Calculated properties

Crystal & Symmetry & Functional & Mean Ru spin moment together with the spin it induces in its surroundings [μB] \\
\hline
trigonal BaSnRuO$_{6}$ & P$\bar{3}$1c & r²SCAN & 1.92 \\